Computed values

[rev-vdW-DF2//r2SCAN+rVV10] chlorinated monoclinic HfO2(-111), with 2.3 terminal Cl and 6.9 bridging Cl per nm², reaction Cl* + MoF6 → F* + MoF5Cl, 1.31 nm² cell (remark: not checked against measurements; includes the strain of a crowded layer): energy of the adsorbed products relative to the separated reactants = -0.32 eV, E(separated products) − E(separated reactants) = -0.02 eV, reaction energy for desorption of the gaseous product = 0.30 eV
[r2SCAN+rVV10] clean Cu(111), reaction [C6H6N]* + Ru(dmpd)2 → dmpd* + [C6H6N]Ru(dmpd) (Ru(dmpd)2 = bis(2,4-dimethylpentadienyl)ruthenium) at a full inhibitor layer of aniline (bound by aniline → C6H6N* + ½ H2; 5.4 per nm²), less one molecule per cell,, lateral cell area: 1.48 nm² (remark: not checked against measurements; a surface atom is drawn up, over an unknown barrier): E(separated products) − E(separated reactants) = 3.79 eV